a free-standing (001) film of 4 cation layers cut from monoclinic (P21/c) ZrO2, with 2 H2O taken up on each face per 27 Å² cell by LDA on r2SCAN+rVV10 geometries (remark: not checked against measurements) -> E_form from bulk monoclinic P21/c and free molecular H2O at 0 K -159.4 meV per cation
free-standing (100) slab of nonpolar orthorhombic (Pbcn) HfO2 with 6 cation layers, planes indexed using lattice constants 4.9, 5.7, 5.2 Å, after adsorption of 1 H2O on each face of the 30 Å² cell by one-shot HSE06 on r2SCAN+rVV10 orbitals and geometries (remark: not checked against measurements) -> E_form from bulk monoclinic P21/c and free molecular H2O at 0 K 346.1 meV per cation, parent-crystal ΔE vs. bulk monoclinic (P21/c) 65.4 meV per cation
free-standing Hf0.5Zr0.5O2 slab (parent phase: monoclinic P21/c, orientation: (110), cation layers: 8), layered Hf/Zr ordering, 5 adsorbed H2O per face, 38 Å² surface cell by one-shot HSE06 on r2SCAN+rVV10 orbitals and geometries (remark: not checked against measurements) -> E_form from bulk monoclinic P21/c and free molecular H2O at 0 K -190.9 meV per cation, parent-crystal ΔE vs. bulk monoclinic (P21/c) 0.1 meV per cation